* TiNbC in R3m, (11-20) surface, 4.6 Å film: SevenNet-l3i5 (machine-learned potential) surface energy per unit area 2.58 J/m2
* scheelite-type MoSrO4 in I4_1/a, tetragonal, substitutional hydrogen impurity at the oxygen site, 12.5% H doping: DFT (PBEsol) total spin moment per cell 1 Bohr magnetons
* orthorhombic Ga3PAs2 in C222, orthorhombic, substitutional tin impurity at the gallium site (next to 2 As and 2 P), 8.33% Sn doping: r2SCAN meta-GGA calculated largest energy gap near the Fermi level 0.995 eV, calculated ε(lowest unoccupied) − ε(highest occupied) 0.000 eV
* HgTeSe2 in C2/m, sheet, 2 layers: TPSS electron affinity (EA) 4.07 eV
* tetragonal InAu3Sb2 in I4/mmm, tetragonal, (100) face, 5.9 Å thick film: HSE06 hybrid DFT (remark: doubtful: it includes the strain energy of another functional's geometry) surface energy per unit area 0.56 J/m2
* orthorhombic VScO4 in Cmcm, orthorhombic, substitutional tin impurity at the vanadium site, 1 out of 6: r2SCAN meta-GGA total spin moment per cell 1 Bohr magnetons, maximum site-projected spin moment 0.370 Bohr magnetons
* InAg3Ba, thin (100)-oriented layer, approximately 8 Å thick, with Zn on the outermost Ag sites: HSE06 hybrid DFT average DOS within approximately ±0.2 eV of the Fermi level 0.541 states/eV per atom
* monoclinic Al3GaIn2N6 in Pm, monoclinic, neutral indium monovacancy (site 2 of 2), simulation box of 24 atoms: r²SCAN+D4 total spin moment per cell 3 Bohr magnetons, maximum site-projected spin moment 0.651 Bohr magnetons
* tetragonal Bi4Mg4Na2KCs in I4mm, tetragonal: DFT-LDA (remark: doubtful: the gap is so narrow that the bands may be inverted) average electron effective mass 0.04 mₑ
* InP, substitutional titanium impurity at the indium site, 1 out of 16: HSE06 hybrid DFT (remark: doubtful) calculated largest energy gap near the Fermi level 0.804 eV [measured: undoped InP (cubic (-43m), F-43m): band gap 1.35 eV]
* rhombohedral ZnAg4Mg2Ba in R-3m, rhombohedral: PET-OMAD-S (machine-learned potential) (remark: without LO-TO splitting) highest optical phonon frequency at Γ 247 cm-1
* TlIn4I5 in Immm, (100) surface, 7.2 Å film: HSE06 hybrid DFT average nearest-neighbor distance ⟨d_NN⟩ 3.443 Å, geometric slab thickness excluding atomic radii 4.862 Å, minimum interatomic distance 3.396 Å
* monoclinic Sn2Ti2NbS10 in C2/m, monoclinic, 2D form, thickness 1 layer: r²SCAN+D3(BJ) formation energy from the elements -0.99 eV per atom
* triclinic FeNaSO4F in P-1, triclinic, substitutional nitrogen impurity at the oxygen site (site 4 of 4), 1 out of 16: r²SCAN+rVV10 (remark: doubtful) total spin moment per cell 0.492 Bohr magnetons, maximum site-projected spin moment 3.765 Bohr magnetons
* monoclinic Ca2Ge3O8 in C2/m, monoclinic, (110) face, 5.1 Å thick film: HSE06 hybrid DFT surface energy per unit area 0.80 J/m2
* tetragonal AlMoNbTi in P4mm, tetragonal, (110) face, 4.6 Å thick film: r2SCAN meta-GGA average nearest-neighbor distance ⟨d_NN⟩ 2.621 Å, geometric slab thickness excluding atomic radii 2.938 Å, minimum interatomic distance 2.550 Å
* rhombohedral HfRb2Cl6 in R-3, rhombohedral, (10-11) face, 11.6 Å thick film: DFT (PBEsol) average nearest-neighbor distance ⟨d_NN⟩ 2.666 Å, geometric slab thickness excluding atomic radii 8.650 Å, minimum interatomic distance 2.430 Å
* orthorhombic NiIr2 in Immm, orthorhombic, (110) face, 13.0 Å thick film: HISS work function φ 5.33 eV
* triclinic Zr2Hf3C3N2 in P1, triclinic, neutral hafnium monovacancy (site 3 of 3), simulation box of 30 atoms: HSE12s average DOS within approximately ±0.4 eV of the Fermi level 0.105 states/eV per atom
* trigonal In3PSb2 in P-3m1, trigonal, (11-20) face, 6.0 Å thick film: DFT (PBEsol) average nearest-neighbor distance ⟨d_NN⟩ 2.824 Å, geometric slab thickness excluding atomic radii 5.299 Å, minimum interatomic distance 2.596 Å
* rhombohedral ZnCdTe2 in R3m, rhombohedral, substitutional indium impurity at the zinc site, 1 out of 7: r²SCAN0 maximum site-projected spin moment 0.169 Bohr magnetons
* tetragonal AlNbC in P4/nmm, tetragonal, (110) face, 8.9 Å thick film: DFT (PBEsol) work function φ 3.87 eV
* tetragonal InPd2O4 in I4_1/a, tetragonal, neutral interstitial hydrogen, relative to the pure elements, supercell of 28 atoms: r2SCAN meta-GGA defect formation energy -0.77 eV
* monoclinic BaIrO3 in C2/m, Au substituting for Ir (site 4 of 4), 1 in 6: r2SCAN meta-GGA unit cell dimension a 10.30 Å, b 5.712 Å, unit-cell parameter c 15.15 Å, average distance from the impurity site to the 6 nearest atoms 2.329 Å, relative change in volume per atom 3.410 %